compound & case & functional & remark & lowest segregation energy E_seg,min with respect to the most stable solute site in bulk Cu (negative if bound) [eV] \\
\hline
N-containing symmetric tilt CSL boundary Σ13 (431)[-111] in fcc-Cu & boundary loaded with 1.02 solute atoms per nm² & GGA-PBEsol & the same calculation in r2SCAN missed its lab check & -0.77 \\